Crystal	Space group	Functional	Remark	Total energy with respect to the Pmm2 structure [meV atom⁻¹]
Pb2ZrTiO6	P4mm	BLYP	doubtful: it relaxed to a cell whose proportions differ from the given one's by over 8%	-6.78
Sr2ZrTiO6	P4mm	PBE+U	doubtful: it includes the strain energy of another functional's geometry	0.20
CoFe	Cmmm	MACE-MPA-0 (machine-learned potential)	-	-1.67